First-principles data

Task: estimate the hybrid DFT (HSE06) result for the hafnium–nitrogen complex (HfAl–NO) in theta-aluminium oxide (charge -1, spin 1/2, on the Al site with 6 O at a mean 1.93 Å and the O site with 4 Al at a mean 1.93 Å, about Cs symmetry, nucleus: O with 3 Al at 1.78 to 1.83 Å, 3.2 Å from the atom with the most spin).
Answer: isotropic ¹⁷O hyperfine coupling a -107 MHz, axial ¹⁷O hyperfine coupling b (A∥ = a + 2b) -9.71 MHz, quadrupole coupling eQVzz/h of ¹⁷O 3.37 MHz, field-gradient asymmetry η 0.19, net spin on the atom (in its Voronoi cell) 0.081 electrons and net s spin on the atom (in its PAW sphere) 0.011 electrons

Task: estimate the r2SCAN-D4//ωB97X-D3(BJ) result for the protolytic ligand substitution of NbI5(g) with CH3CH(CH3)OH(g) that produces Nb(CH3CH(CH3)O)I4(g) and releases HI(g) (remark: the same calculation in ωB97M-V missed its lab check on transition metals' reaction enthalpies).
Answer: reaction enthalpy at 298 K -57.6 kJ/mol

Q: What does PBEsol + harmonic transition-state theory on rescaled r2SCAN geometries and vibrations give for diffusion of interstitial sulfur in tantalum metal (Ta) (space group #229) (p(H2S) = p(H2) = 1 bar, assuming a dilute solution and no compound formation) (remark: not checked against measurements)?
A: The log10 of the permeability in atoms/(m s) (100 °C) is 3.6, the log10 of the permeability in atoms/(m s) (400 °C) is 10.7 and the log10 of the permeability in atoms/(m s) (800 °C) is 14.1.

Q: What does ωB97X-D3(BJ) give for the transition state of the gas-phase silylation W(CH3)6 + Si2H6 → W(SiH3)(CH3)5 + SiH3CH3 (singlet path)?
A: The magnitude of the imaginary frequency is 80 cm-1, the W-Si distance (additional bond between the two reactants) is 2.79 Å, the W-Si Mayer bond order (additional bond between the two reactants) is 0.39, the C-Si distance (shorter additional bond between the two reactants) is 2.55 Å, the C-Si Mayer bond order (shorter additional bond between the two reactants) is 0.18 and the C-Si distance (longer additional bond between the two reactants) is 2.65 Å.

Task: estimate the r2SCAN+rVV10 result for the reaction O-SiI3* + H2O → O-SiI2(OH)* + HI (co-reactant's ligand exchange; following O-H* + SiI4 → O-SiI3* + HI; the grafted Si is bonded to one O of the surface) on hydroxylated α-cristobalite SiO2(101) (single silanols, 4.9 OH/nm²) (calculated in a cell of 1.63 square nanometers).
Answer: highest occupied level of the slab (before the step, relative to vacuum) -6.91 eV, lowest unoccupied level of the slab (before the step, relative to vacuum) -2.83 eV and change in the cell's outward dipole (at the transition state, from the surface before the step) -0.30 e Å

Q: What does hybrid DFT (HSE06) give for interstitial hydrogen near the interface between GeO2 and Ge(110) (d = 1.8 Å from interface 2 into a-GeO2, bonding: 1 O (q = +1), 1 O (q = -1)) (remark: one site in one model; one charge is only metastable; the H stays a proton, with its electrons on the stack's own atoms; its depth differs with its charge; this method missed its lab check)?
A: The transition level above valence band of Ge (+1/0) is 0.98 eV, the transition level below conduction band of Ge (+1/0) is -0.31 eV, the transition level above valence band of amorphous GeO2 (+1/0) is 4.35 eV, the transition level below conduction band of amorphous GeO2 (+1/0) is 0.83 eV, the transition level above valence band of Ge (+1/-1) is 0.77 eV and the transition level below conduction band of Ge (+1/-1) is -0.10 eV.

Task: estimate the r2SCAN on HSE06 geometries result for rhodium replacing hafnium (RhHf) in monoclinic hafnium dioxide (space group #14) (charge 0, spin 1/2, about C1 symmetry, nucleus: Hf with 7 O at 2.04 to 2.22 Å, 3.17 Å from the atom with the most spin).
Answer: net spin on the atom (in its Voronoi cell) 0.001 electrons

Q: What does DFT (LDA) give for Al/H co-substituted polar orthorhombic HfO2, Al at 6.25% of the cation sublattice and H at 3.12% of the anion sublattice (fully relaxed Hf30Al2O62H2 supercell, one special quasi-random structure)?
A: The mean static permittivity (at fixed strain) is 21.4, the static permittivity along the long axis a (at fixed strain) is 18.5, the static permittivity along b (at fixed strain) is 23.5 and the static permittivity along the polar axis c (at fixed strain) is 22.2.

Task: estimate the PBEsol on r2SCAN+rVV10 geometries result for a free-standing (-111) film of 6 cation layers cut from monoclinic (P21/c) ZrO2 (with 2 H2O taken up on each face, doped with 1 Sr for Zr and 1 O vacancy per 44 Å² cell, dopants in the outermost cation layer) (remark: not checked against measurements; includes a lasting rearrangement of the host; sensitive to the arrangement of H).
Answer: change on doping in the vacuum-level step (face near the dopants minus far face) -0.84 eV

Q: What does HSE06 on r2SCAN geometries give for a metal with a share of the trapped electrons at an O vacancy holding one H (charge -1; with two electrons trapped on metals) in amorphous In-Ga-Zn oxide (In:Ga:Zn = 1:1:4) (remark: such values missed their lab check; a learned potential made the glass; some sites may ionize in a larger cell; some sites include a lasting rearrangement of the glass; most sites are probably less stable than at charge +1)?
A: The size of the quadrupole coupling C_Q of ⁷¹Ga (mean over 7 sites where that is Ga) is 23.2 MHz, the size of the quadrupole coupling C_Q of ⁷¹Ga (lowest of 7 sites where that is Ga) is 18.1 MHz, the size of the quadrupole coupling C_Q of ⁷¹Ga (highest of 7 sites where that is Ga) is 31.0 MHz and the scatter (1σ) of the size of the quadrupole coupling C_Q of ⁷¹Ga (over 7 sites where that is Ga) is 4.7 MHz.

Q: What does DFT (r2SCAN) give for an H atom (of a hydroxyl; nearest O at 1.007 and 1.55 Å; its O has Ga at 1.91 Å (which has 5 O), Ga at 1.95 Å (3 O)) at interstitial H (charge -1; as a hydroxyl; nearest metals Ga at 2.4 Å, Ga at 2.5 Å, Ga at 2.6 Å, Ga at 2.6 Å and Ga at 2.9 Å) in Ga-Zn-O in the amorphous phase (Ga:Zn at. ratio 5:1) (remark: such values missed their lab check, which had only other elements; a learned potential made the glass; metals trap two of the electrons; includes a lasting rearrangement of the glass)?
A: The quadrupole coupling C_Q of ²H is 0.173 MHz and the field-gradient asymmetry η is 0.19.

Q: What does DFT (r2SCAN) give for beryllium replacing titanium (BeTi) in AlNTi2 (space group #194) (remark: not checked against measurements)?
A: The solution energy (against bulk Be and bulk Ti) is 2.79 eV.

Task: estimate the DD-r2SCAN result for N on O's site next to interstitial H in bixbyite In2O3 (space group Ia-3) (net spin 1 μB at charge +1 and 0 μB at charge 0, in a metastable form at charge 0) (remark: one charge is never the lowest (negative U); such values missed their lab check).
Answer: vertical emission energy if radiative (electron capture at charge +1) 0.16 eV and vertical photoionization energy (electron release from charge 0) 2.43 eV

Task: estimate the DD-r2SCAN result for manganese replacing germanium (MnGe) in argutite (germanium oxide) (total spin moment of 3 μB in the 0 charge state and 4 μB in the -1 charge state) (remark: such values missed their lab check).
Answer: relaxation energy (charge 0, from the geometry of charge -1) 1.16 eV, Huang Rhys factor (charge 0, from the geometry of charge -1) 16, effective phonon energy (charge 0, along the 0/-1 configuration coordinate) 66 meV, relaxation energy (charge -1, from the geometry of charge 0) 1.25 eV, Huang Rhys factor (charge -1, from the geometry of charge 0) 17 and effective phonon energy (charge -1, along the 0/-1 configuration coordinate) 67 meV

Q: What does optB86b-vdW on r2SCAN geometries give for ruthenium replacing silicon (RuSi) in iridium monosilicide (IrSi) (space group #62) (remark: not checked against measurements)?
A: The solution energy (against bulk Ru and bulk Si) is 3.43 eV.

Task: estimate the DD-PBE0 on HSE06 geometries result for the carbon–hafnium complex (CO–HfZr) in baddeleyite (zirconium oxide) (charge +1, spin 1/2, on the O site with 3 Zr at a mean 2.09 Å, about C1 symmetry, nucleus: O with 3 Zr at 2.13 to 2.29 Å and 1 Hf at 2.14 Å, 2.68 Å from the atom with the most spin).
Answer: isotropic ¹⁷O hyperfine coupling a -6.13 MHz, axial ¹⁷O hyperfine coupling b (A∥ = a + 2b) -2.01 MHz, quadrupole coupling eQVzz/h of ¹⁷O -0.84 MHz and net spin on the atom (in its Voronoi cell) 0.014 electrons

Q: What does optB88-vdW//rev-vdW-DF2 give for the reaction CoO(EtCp)* → CoO* + (EtCp)* on Co(0001) (remark: this method puts whole depositions too far uphill)?
A: The reaction energy (each species adsorbed separately) is 0.68 eV.

Task: estimate the DFT (r2SCAN) result for the aluminum–indium complex (AlSi–InSi) in diamond cubic elemental silicon (total spin moment of 0 μB in the 0 charge state and 1 μB in the -1 charge state) (remark: such barriers missed their lab check, and real ones can be far lower).
Answer: classical capture barrier from the configuration-coordinate curves (electron capture at charge 0) 0.05 eV, Marcus capture barrier (electron capture at charge 0) 0.09 eV and Marcus capture barrier (hole capture at charge -1) 0.10 eV

Task: estimate the r2SCAN+rVV10 result for yttrium-doped wurtzite AlN, 16.7% of cation sites, column-ordered along the c direction (zero stress, Al40Y8N48 supercell, homogeneous polarization switching via the layered hexagonal phase).
Answer: spontaneous polarization (half the charge switched along c) 118.6 μC/cm², mean travel of the anions relative to the cations 1.133 Å and effective charge of an anion over its travel -2.98 e

Task: estimate the B3LYP-D4/C-PCM result for the first transition state in the aqueous cleavage of the Zn-O bond of Zn(OH)(H2O)2-OIn(OH)2(H2O) (a cluster model of an oxide of In, Ga, Zn or Sn, such as IGZO or ITO) by H2O2 (keeping its O-O bond) (3 further explicit waters, etchant at 1 mol/L, a path on which the metal first binds the new group; at this point: Zn-O forms).
Answer: Zn-O distance (bond to the leaving group) 2.067 Å, magnitude of the imaginary frequency 54 cm-1, Zn-O distance (forming bond) 2.560 Å and angle between the forming bond and the bond to the leaving group 76 degrees

Task: estimate the DFT (r2SCAN) result for Ti on Ga's site next to a vacancy of O in beta-Ga2O3 (space group C2/m) (on the Ga site with 6 O neighbours at a mean 2.00 Å and the O site with 4 Ga neighbours at a mean 2.01 Å, net spin 0 μB at charge +3 and 1 μB at charge +2) (remark: one charge is never the lowest (negative U); the pair isn't bound at some charges; this method missed its lab check).
Answer: transition level above valence band (+3/+2) 2.31 eV and transition level below conduction band (+3/+2) 0.71 eV

Task: estimate the BEEF-vdW on rev-vdW-DF2 geometries result for an ordered monolayer of the phosphonic acid C18H39O3P (R-PO(OH)2 → RPO3H* + ½ H2, R = octadecyl) on bare Ni(111) surface (3.21 × 10¹⁴ molecules/cm², 1 per cell) (remark: not checked against measurements).
Answer: reaction energy per molecule (from the uncoated surface and the gas, negative if favourable) -2.12 eV and work function of the uncoated surface 5.26 eV

Task: estimate the rev-vdW-DF2 result for a CH3I surface species on C54-TiSi2(131) with Si and Ti in the outermost layer (axis lengths a < b < c) (remark: this method missed its lab check on binding energies).
Answer: harmonic free energy of adsorption at 10 Pa (200 °C) 0.04 eV, harmonic free energy of adsorption at 10 Pa (300 °C) 0.26 eV and harmonic free energy of adsorption at 10 Pa (400 °C) 0.48 eV

Q: What does HSE06 ΔSCF on r2SCAN+rVV10 geometries give for a C atom (bonded to H, 2 C and O) of intact adsorbed iPrOH on clean, dimerized Si0.5Ge0.5(100) with p(2x2) dimer buckling (coverage = 0.82/nm2) (remark: one random arrangement of the alloy; less sure, as electrons probably drifted into a level that the hole pulls down)?
A: The core-level C 1s binding energy (from the vacuum level of the adsorbate-free surface, calibrated to one measured line) is 292.25 eV.